First-principles data

oxygen on a monolayer of Cu on Cu on Ni(111) at +3% strain was studied in HSE06 (VASP, free layers: 2, k points: 12, layers: 4), where its incremental adsorption energy of O from 1/2 to 1 ML coverage equals 1.82 eV.
oxygen on -4.8%-strained Co_ML/Ir(111) was studied in HSE06 (VASP, free layers: 2, layers: 4), where its incremental adsorption energy of O from 1/2 to 1 ML coverage equals -0.92 eV.
Within HSE06 (VASP, free layers: 2, k points: 12, layers: 4), oxygen on +2%-strained Pt_ML/Pd(111) is found to have an incremental adsorption energy of O from 1/2 to 1 ML coverage of 0.65 eV.
Within BEEF-vdW (Quantum ESPRESSO, free layers: 3, k points: 12, layers: 7), oxygen adsorbed on Os(0001) strained by +5% is found to have an incremental adsorption energy of O from 1/2 to 1 ML coverage of -1.83 eV.
oxygen on a monolayer of Nb on Ir on Nb(110) at -2% strain was studied in r2SCAN (our DFT code, free layers: 2, k points: 12, layers: 4), where its incremental adsorption energy of O from 1/2 to 1 ML coverage equals -4.07 eV.
Within RPA (VASP, free layers: 2, layers: 4), oxygen on a monolayer of W on Mo on W(110) at +1% strain is found to have an incremental adsorption energy of O from 1/2 to 1 ML coverage of -3.70 eV.
atomic oxygen on the Ir monolayer supported on Pd/Pt(111) at a strain of +3% was studied in the mean of r2SCAN and BEEF-vdW, where its incremental adsorption energy of O from 1/2 to 1 ML coverage equals -1.21 eV and its energy to exchange the top two layers with adsorbed oxygen equals 0.099 eV per atom.